DFT results

1. RuLiZn2 (P4/mmm): DFT-HSE06 DOS near E_F (about ±0.2 eV) 0.273 states/eV per atom, arithmetic mean of the Voigt and Reuss shear moduli 59.03 GPa, polycrystalline Young's modulus (Hill) 152.4 GPa, C11 212.5 GPa, C12 35.50 GPa, C13 107.5 GPa
2. Ni4TeS3 (Pm, #6), using the Be4TeS3 cell parameters: rVV10 DOS near E_F (about ±0.2 eV) 0.822 states/eV per atom
3. HfGe2 (Cmcm), -4.5% biaxial strain in the (010) plane: DFT-r2SCAN DOS near E_F (about ±0.2 eV) 0.280 states/eV per atom, strain energy 62.36 meV per atom, direction-averaged in-plane stress σ_ip (positive for tension) -13.46 GPa
4. Rh2Ni2Mg3In (Fmmm), +1.5% biaxial strain in the (100) plane: DFT-PBEsol DOS near E_F (about ±0.2 eV) 0.257 states/eV per atom, strain energy 3.478 meV per atom, direction-averaged in-plane stress σ_ip (positive for tension) 2.609 GPa